Calculated properties

| compound | symmetry | system | method | remark | result |
|---|---|---|---|---|---|
| NiSi | Pnma | MnP-type structure, axes b < a < c, in compression along [001], other stresses relaxed | r2SCAN | - | deformation energy (10% compressive strain) 50.7 meV atom⁻¹ |
| AlIr | Pm-3m, #221 | H atoms randomly occupying interstitial sites, 11.8 per 100 lattice sites, atoms at rest, averaged over directions | PBEsol + Kubo-Greenwood | not checked against measurements; over 15% unsure, as the sampled cells differ; spin-orbit coupling, which is left out, would probably raise it; a cell changed shape, which a film might not allow; not fully relaxed | residual resistivity ρ0 44.7 μΩ-cm; ρ_res/c (c = defect concentration) 3.8 μΩ cm per % of sites |
| isolated neutral Br–Xe atom pair | - | lowest electronic state found, relative to the separate atoms | scalar-relativistic r2SCAN | not checked against measurements | V(r = 2.2 Å) 3.065 eV; V(r = 2.4 Å) 1.264 eV; V(r = 2.6 Å) 0.406 eV; V(r = 2.8 Å) 0.033 eV; V(r = 3 Å) -0.105 eV |
| In-Ga-Zn oxide (amorphous, 1:4:1 metal atomic ratio) | - | Ga atom (bonded to 4 O; 2.00 Å from the defect) at an O vacancy (charge +2; the missing O was bonded to 3 Ga; nearest metals Ga at 2.0 Å, Ga at 2.1 Å, Ga at 2.2 Å, Ga at 2.9 Å and Ga at 3.5 Å) | r2SCAN | not checked against measurements; a learned potential made the glass; includes a lasting rearrangement of the glass; without the cell's charged background, about 0.2 eV higher per unit of positive charge; with the core hole its sign may differ | Ga 1s XPS binding energy shift (initial-state approximation) referenced to the mean of all Ga sites in the defect-free film 0.34 eV; initial-state contribution to the Ga 1s binding energy shift, referenced to the same atom with no defect present 0.62 eV |
| pseudomorphic Fe/Cu(100) | - | - | rev-vdW-DF2 | the same calculation in r2SCAN+rVV10 missed its lab check on wetting | formation energy per atom of monolayer 1 relative to the unstrained bulk metal (negative = wetting) 0.68 eV; formation energy per atom of monolayer 2 relative to the unstrained bulk metal 0.03 eV; formation energy per atom of monolayer 3 relative to the unstrained bulk metal 0.17 eV; first-monolayer wetting energy per unit area relative to the bulk metal (negative = wetting) 1.67 J/m2; per-atom atomization energy of the first adsorbed monolayer, to free atoms and the bare substrate 4.35 eV; ΔE_bury per atom (first ML beneath one substrate layer) -0.32 eV |
| H atom adsorbed on the surface of a freestanding 1T-PtSe2 monolayer | - | - | rev-vdW-DF2 | such values missed their lab check | (+/0) level relative to the valence band maximum 0.39 eV; donor ionization energy (+/0) 0.92 eV; ε(+1/0) vs. vacuum -5.47 eV; acceptor ionization energy (0/−) 1.28 eV; (0/−) level's depth below the conduction band minimum 0.03 eV; ε(0/-1) vs. vacuum -4.58 eV |
| amorphous In-Ga-Zn oxide (In:Ga:Zn = 3:1:2) | - | O atom (bonded to 3 In and 1 Ga at 1.85 to 2.36 Å), defect-free, quenched sample 3 | r2SCAN with semicore states | such values missed their lab check; a learned potential made the glass | ¹⁷O NMR quadrupolar coupling parameter C_Q -4.04 MHz |
| bare monoclinic HfO2(001) substrate | - | ordered monolayer of the phosphonic acid C11H25O3P (R-PO(OH)2 → RPO3H* + H*, R = undecyl, H* on a surface anion), 2.53 molecules per nm², 2 per cell | optB88-vdW on rev-vdW-DF2 geometries | this kind of calculation missed its lab check; such changes were mostly too negative; protons moved, so the layer isn't quite the equation's product; includes a rearrangement of the surface | surface-dipole contribution to the work function change on coating (vacuum-level step, no band bending) -2.00 eV |